According to r2SCAN+rVV10, NaBiMgSe3 (space group #11) has an enthalpy of formation of -1.0 eV/atom. According to r2SCAN+rVV10, C12H10Cl2N2O2 (space group P-1) has an electron density-of-states effective mass of 8.0 mₑ, an effective density of states in the conduction band at room temperature of 5.6e+20 cm⁻³, a CB1–CB2 separation of 0.04 eV, an effective mass of holes of 6.6 mₑ, a m_dh* of 7.1 mₑ and an effective density of states for holes at room temperature of 4.8e+20 cm⁻³. According to r2SCAN meta-GGA, LaScRh2Ga2 (space group #164) has an unscreened Drude plasma frequency ħω_p of 3.35 eV, a minimum unscreened plasma energy over polarizations of 2.36 eV, a lowest plasmon frequency of 13.53 eV, a localized surface plasmon resonance quality factor −ε_1/ε_2 at 633 nm of 0.17, a solar-weighted absorptance of an optically thick sample of 45 % and a visible light transmission (VLT) through a 10 nm film of 30 %. At the r2SCAN meta-GGA level, Y2Mg3Cu (space group #194) shows a Fermi-level DOS projected onto Y 4d orbitals (per eV per Y atom) of 1.75 and a Fermi-level DOS projected onto Cu 3d orbitals (per eV per Cu atom) of 0.10. At the HSE06 hybrid DFT level, K2CoPd2O6 (space group C2/m) shows a max abs(m) in Co atomic spheres of 2.63 μ_B. At the r2SCAN meta-GGA level, La3Ag2Sn4 (space group #12) shows an intensity reflection coefficient at 450 nm of 51 %, an intensity reflection coefficient at 550 nm of 49 %, an intensity reflection coefficient at 633 nm of 49 % and an intensity reflection coefficient at 650 nm of 49 %. According to r2SCAN meta-GGA, ScZrV2Sb2 (space group #107) has an enthalpy of formation of -0.6 eV/atom. At the r2SCAN meta-GGA level, Mg4Zn3In (space group #123) shows a NN Mg–Zn separation of 2.84 Å and a NN Mg–In separation of 2.97 Å. At the r2SCAN+rVV10 level, C8H8Cl2CuN4O8 (space group C2/c) shows an electric field gradient (EFG) V_zz at copper nuclei of -11.1 ×10²¹ V/m², an electric field gradient asymmetry η at the copper nucleus of 0.06, a Cu NQCC (absolute value) of 59.3 MHz, a position of the highest-frequency peak in the copper NQR spectrum of 29.7 MHz, an electric field gradient (EFG) V_zz at chlorine nuclei of 1.25 ×10²¹ V/m² and an electric field gradient asymmetry η at the chlorine nucleus of 0.40. At the r2SCAN+rVV10 level, LiCdSb (space group F-43m) shows an average net Bader charge per Li atom of 0.88 e, an average net Bader charge per Cd atom of 0.28 e and an average net Bader charge per Sb atom of -1.16 e. At the r2SCAN meta-GGA level, Rh2Pt9Au (space group P4/mmm) shows a mean Bader basin volume V_Bader of Rh of 13.4 Å³, a mean Bader basin volume V_Bader of Pt of 15.7 Å³ and a mean Bader basin volume V_Bader of Au of 15.6 Å³. According to r2SCAN meta-GGA, Y2Ni3PtGa4 (space group #115) has a n(Ga 4s) per atom summed over filled states of 1.2, a centre of gravity of the occupied Ga 4s states with respect to the Fermi energy of -6.88 eV, a n(Ga 4p) per atom summed over filled states of 2.4 and a centre of gravity of the occupied Ga 4p states with respect to the Fermi energy of -3.10 eV.